DFT (PBEsol) run on Ga4TeSeS2, sheet, +0.75% uniaxial strain along a shortest lattice vector finished: lattice constant a = 3.782 Å, lattice constant b = 6.446 Å, mean distance to the nearest neighbour = 2.409 Å, height between the outermost atoms = 5.027 Å, shortest distance from Te to its first shell of neighbours = 2.615 Å, longest distance from Te to its first shell of neighbours = 2.629 Å
MS-PBEl run on Ca₂Ag₂ZnNi₇ [Pm] finished: density of states within about 0.4 eV of the Fermi level = 0.973 states/eV per atom
r2SCAN meta-GGA run on Hf₅Mn₃ [P4/mmm] finished: volume = 17 Å³/atom
PET-MAD-S 1.6 (machine-learned potential) run on Y4Ge3 [I-43d], at 1.5 GPa finished: volume = 24 Å³/atom
HSEsol+SOC run on ZrAu4 [I4/m], -1% biaxial strain in the (001) plane finished: volume = 17 Å³/atom
r2SCAN meta-GGA run on ZrNbC [P-3m1], under 10 GPa finished: lattice constant a = 3.164 Å, lattice constant c = 20.48 Å, density = 7.338 g/cm³, mean distance to the nearest neighbour = 2.215 Å, shortest distance from C to its first shell of neighbours = 2.174 Å, longest distance from C to its first shell of neighbours = 2.280 Å
HSE06 hybrid DFT run on CaZnSi [P-6m2] finished: volume = 22 Å³/atom
r2SCAN meta-GGA run on K2NiF4-type calcium orthogermanate [I4/mmm], +1.5% uniaxial deformation along [110] finished: computed smallest direct gap = 4.364 eV
r2SCAN meta-GGA run on Ga₆AlN₃As₄ [Imm2], +2.25% [010]/[001] shear strain finished: mean distance to the nearest neighbour = 2.198 Å, shortest distance from As to its first shell of neighbours = 2.365 Å, longest distance from As to its first shell of neighbours = 2.400 Å
WC run on BeMg3S4 [I-42m] finished: computed smallest direct gap = 3.412 eV
MACE-MPA-0 (machine-learned potential) run on MnFe₆ [C2/m], +1% uniaxial deformation along [010] (remark: not the ground state) finished: volume = 11 Å³/atom
DFT (PBEsol) run on RhZn₇ [Fm-3m], in the unit cell of RhPd₇ finished: bulk modulus = 91 GPa
DFT (PBEsol) run on Ca₃Ag₂Sn [P4/mmm], in the unit cell of Ca₃Ag₂Ga finished: bulk modulus = 53 GPa
DFT (PBEsol) run on Al₃VC₂P₂ [P-3m1] finished: density of states within about 0.4 eV of the Fermi level = 0.357 states/eV per atom
rigid-ion Morse (force field) run on Sr3ZnO4 [Pm-3m] finished: volume = 16 Å³/atom
r²SCAN+D3(BJ) run on Hf₃SnS₅Se₃ [P3m1] finished: formation energy = -1.5 eV/atom
MACE-MPA-0 (machine-learned potential) run on Ta₃Pt₄Cu [Pmmm] finished: bulk modulus = 241 GPa
DD-r²SCANH run on Sr₃HfTiMnO₉ [P3m1], in the unit cell of Ba₃HfTiMnO₉ finished: computed band gap = 3.2 eV
TASK run on Cs₂InBiI₆ [R-3] finished: hole mass (harmonic mean over directions) = 0.149 m_e
r²SCAN+D3(BJ) run on I₂Br [C2], -1% uniaxial deformation along [100] finished: computed band gap = 1.4 eV
r²SCAN0 run on Sr₂CaBr₆ [C2/m], [001] axis strained by +1.5%, remaining dimensions unchanged finished: computed smallest direct gap = 6.497 eV
r2SCAN meta-GGA run on TiCu₃ [Pm-3m] finished: shear modulus (Hill average) = 26.95 GPa, Young's modulus (Hill average) = 75.95 GPa, Poisson's ratio (Hill average) = 0.409
MACE-MPA-0 (machine-learned potential) run on V₃Cr₃Ge₂ [R32] finished: bulk modulus = 200 GPa
TASK run on NbTiMoCo [P4mm] finished: density of states within about 0.2 eV of the Fermi level = 0.735 states/eV per atom, mean Fermi velocity = 2.576 10⁵ m/s